DFT results

PET-OMAD-S (machine-learned potential) gives Cd6MgZnS6Se2 (space group Fmm2) a polycrystalline transverse sound velocity of 1.923 km s⁻¹ and a θD from the mean sound velocity of 222.2 K.
TPSSh gives K₅Li₃O₄ (space group P4̄3m) (remark: doubtful: it includes the strain energy of another functional's geometry) a ΔE_mix vs. Fm3̄m Li₂O and Fm3̄m K₂O of 338.5 meV per atom.
r²SCAN gives a (110)-oriented surface of Fe₅Ir₄ (space group I4/mmm) (film thickness 11.0 Å) a net magnetization of 1.7 Bohr magnetons per atom.
SOGGA predicts that alpha-GaBr2 (space group Pnna) has a calculated minimum direct energy gap of 2.963 eV.
LDA predicts that a (100)-oriented surface of NpAs₂ (space group P4/nmm) (film thickness 7.8 Å) has a vacuum work function of 4.1 eV.
r²SCAN predicts that Hf4Bi2AsP (space group P-3m1) has a unit-cell edge length a of 3.886 Å and a cell length c of 13.35 Å.
r2SCAN+D3(BJ) predicts that a sheet of In2SeS (space group P63mc) (2 layers) has an average nearest-neighbor distance ⟨dNN⟩ of 2.583 Å, an out-of-plane distance between the outermost atoms of 13.45 Å and an average layer spacing d_avg of 8.138 Å.
HSE06 gives a (110)-oriented surface of LaYS₃ (space group P2₁/m) (film thickness 10.6 Å) a surface energy of 0.7 J/m^2.
r2SCAN+SOC predicts that TiAuZnGa (space group Pmmm) has an electronic density of states near the Fermi level (within about 0.4 eV) of 0.547 states/eV per atom.
BEEF-vdW gives a (100)-oriented surface of MgMnSi (space group P4/nmm) (film thickness 5.7 Å) an electronic density of states near the Fermi level (within about 0.2 eV) of 0.669 states/eV per atom, a spin polarization P close to the Fermi level of -25.09 % and a maximum site-projected spin moment of 2.761 μ_B.
LDA predicts that the point defect Al_Ge (next to 1 S) in Ge₂STe (space group Pmc2₁) (sublattice concentration 1/16) (remark: doubtful: it includes the strain energy of another functional's geometry) has a substitution energy E_sub of -0.3 eV.
SG4 predicts that the neutral point defect Zn_Au in Y₂AuZn (space group Fm3̄m) (periodic cell with 32 atoms) has an electronic density of states near the Fermi level (within about 0.4 eV) of 0.783 states/eV per atom.